{"compound": "amorphous InGaZnO4 (a-InGaZnO4)", "system": "Zn atom (bonded to 4 O and 1 H; to 5 O without the defect; 1.75 Å from the defect) at an O vacancy holding one H (charge -1; as H on metal; the missing O was bonded to 1 In, 1 Ga and 1 Zn; nearest metals In at 1.5 Å, Ga at 1.6 Å, Ga at 2.6 Å, Ga at 3.5 Å and Ga at 3.6 Å)", "method": "LAK on r2SCAN geometries", "remark": "such values missed their lab check; a learned potential made the glass; the structure isn't a minimum in HSE06; metals trap two of the electrons, and in HSE06 such forms are almost never as stable as charge +1", "⁶⁷Zn quadrupole coupling constant (C_Q) [MHz]": 7.4}